crystal	case	functional	remark	momentum-transfer cross section (at 100 eV) [Å²]	momentum-transfer cross section (at 300 eV) [Å²]	momentum-transfer cross section (at 1000 eV) [Å²]	momentum-transfer cross section (at 3000 eV) [Å²]
single gas-phase pair of neutral Be and Ru atoms	lowest state found, classical two-body scattering using the repulsive portion of V(R), COM collision energy	scalar-relativistic ωB97M-V	not checked against measurements	2.13	1.19	0.534	0.223